DFT results

VASP (PBE) gives the Ag/Pd(100) system at a strain of +2%, a growth temperature of 405 K and a deposition flux of 100 monolayers/s a downward interlayer diffusion barrier of 0.491 eV, a log10 island density (cm^-2) of 12.86, an uncovered fraction of the seed surface after depositing 1 ML of 15.3 % and an atoms embedded in the seed layer by exchange of 0.0 %.
DFT (PBE) predicts that the Au film deposited at 0.1 ML/s on the Pd(100) substrate held at 365 K has a downward interlayer diffusion barrier of 0.502 eV.